Formula; Space group; Method; Remark; net magnetization [μ_B/atom]
CdHg2MnS4; No. 8; DFT-LDA; not the ground state; 0.6